Calculated properties

## monoclinic ordered Sb2Se1.5Te1.5 (C2/m), (010) face, 6.2 Å film
DFT (r2SCAN) results
remark: doubtful: it includes the strain energy of another functional's geometry
surface formation energy: 0.43 J/m2